DFT results

## Sc<sub>8</sub>Se (#189), (10-10) slab, top layer half a layer of Sc<sub>2</sub>Se, then Sc
r2SCAN meta-GGA results
displacement of surface scandium atoms away from the middle of the slab: -0.09 Å
displacement of surface selenium atoms away from the middle of the slab: -0.24 Å

## C<sub>12</sub>H<sub>12</sub>BIN<sub>8</sub>Pb (#2), (1-11) slab, top layer H (out of BC<sub>3</sub>NH<sub>3</sub>), then C (out of C<sub>2</sub>N<sub>2</sub>H), H (out of NH), CH, H (out of PbCH<sub>2</sub>), half a layer of N, PbCH (out of PbCH<sub>2</sub>), C, C, N (out of NH), CN<sub>2</sub>H (out of C<sub>2</sub>N<sub>2</sub>H), NH, C<sub>2</sub>H, BC<sub>3</sub>NH<sub>2</sub> (out of BC<sub>3</sub>NH<sub>3</sub>) and CN<sub>2</sub>H<sub>2</sub>I, from the bulk band edges
HSE06 hybrid DFT results
electron affinity: 0.79 eV

## Zn<sub>4</sub>B<sub>6</sub>O<sub>13</sub> (#217), vacancy on the O sublattice (VO), site 24g at 0.14 0.14 0.42, in the growth that favours it most
r2SCAN with HSE06 band edges results
remark: further charges may be stable
formation energy E<sub>f</sub> of the defect with charge +2 for a Fermi level at the top of the valence band: -4.71 eV
formation energy E<sub>f</sub> of the defect with charge +1 for a Fermi level at the top of the valence band: -0.87 eV
formation energy E<sub>f</sub> of the defect with charge 0 for a Fermi level at the top of the valence band: 2.56 eV

## zinc-blende InP (F-43m), Sn on In's site next to a vacancy of In
HSE06 hybrid DFT results
remark: Sn_In–v_In can rearrange into a lower defect; v_In can rearrange into a lower defect
pair binding energy (E<sub>F</sub> = E<sub>v</sub> + E<sub>g</sub>/2, > 0 is attractive): 0.67 eV
pair binding energy (n-type limit, E<sub>F</sub> = E<sub>c</sub>, > 0 is attractive): 0.92 eV

## niobium tetratelluride (#124), (210) slab, top layer Te, then Te, half a layer of Te and Te
r2SCAN+rVV10 results
displacement of surface tellurium atoms away from the middle of the slab: -0.27 Å

## C40 tantalum digermanide (#181), (11-21) slab, top layer TaGe<sub>2</sub>, then TaGe<sub>2</sub> and TaGe<sub>2</sub>
r2SCAN meta-GGA results
directionally averaged tensile surface stress: 1.6 N/m

## Sc<sub>2</sub>RuAg<sub>3</sub> (#123), (101) slab, top layer ScAg, then RuAg
r2SCAN meta-GGA results
work function Φ: 3.26 eV

## KY<sub>2</sub>CuS<sub>4</sub> (#63), (130) slab, top layer half a layer of Cu, then K, from the bulk band edges
HSE06 hybrid DFT results
ionisation energy: 4.87 eV